First-principles data

PBE0-D3(BJ)/SMD//B3LYP-D4 predicts that OH⁻-induced rupture of the Si–Si bond in the model silicon cluster SiF₃-SiF₃ in water (plus 3 explicit H2O, etchant conc. 1 M, proceeding associatively) (remark: this method missed its lab check) has a Gibbs free energy of the reactant complex relative to the separated reactants at 25 °C of 41.4 kJ mol⁻¹, a first transition-state free energy with respect to infinitely separated reactants (silicon–oxygen bond formation and hydrogen transfer, 25 °C) of 47.3 kJ mol⁻¹, a G_rel of the 1st intermediate (adduct, T = 25 °C, referenced to separated reactants) of -107.7 kJ mol⁻¹, a G_rel of the second TS (Si–Si bond rupture, 25 °C, zero at the isolated reactants) of -63.8 kJ mol⁻¹, a Gibbs free energy of the second intermediate (bond cleaved, new group on the central atom) relative to the separated reactants at 25 °C of -72.5 kJ mol⁻¹ and a Gibbs free energy of intermediate 3 (bond cleaved, new group on the central atom) relative to the separated reactants at 25 °C of -72.3 kJ mol⁻¹.
DLPNO-CCSD(T)/CBS//B3LYP-D4 plus ωB97M-V/SMD solvation predicts that the aqueous cleavage of the Si-O bond of Si(OH)2F-OSiH3 (a cluster model of SiO2) by HF2⁻ (no further explicit waters, etchant at 1 mol/L, associative path) (remark: this method missed its lab check; with so few waters the separated reactants lie too high, so the etchant seems too reactive) has a Gibbs free energy of the reactant complex relative to the separated reactants at 25 °C of -10.0 kJ mol⁻¹, a ΔG‡(TS1) vs. separated reactants (Si–F formation, 25 °C) of 8.0 kJ mol⁻¹, a ΔG of the adduct intermediate with respect to the separate reactants at 25 °C of -11.7 kJ mol⁻¹, a relative Gibbs energy of TS2 (Si-O cleavage and H transfer, 25 °C, separated reactants = 0) of 25.0 kJ mol⁻¹ and a product-complex free energy at 25 °C, referenced to the free reactants of -30.2 kJ mol⁻¹.